Computed values

bare (0001)-oriented cobalt surface, surface Co atom (bonded to H and 9 Co, and to C of the adsorbate; level with the adsorbate-free surface's top heavy atom) beside intact adsorbed CoCp2, coverage 1.19 × 10¹⁴ cm⁻² | r2SCAN+rVV10 (remark: partly dissociated, with a bond stretched by over 18%; at best metastable, as a reacted form is lower) | r(Co-H) 1.85 Å | smallest bond length d(Co–Co) 2.36 Å | maximum Co–Co bond length 2.52 Å | length of the Co-C bond to the adsorbed species 2.21 Å